At the r2SCAN meta-GGA level, SrMoO3 (Pm-3m) (at 20 GPa) shows an atomic volume of 11.5 A^3/atom.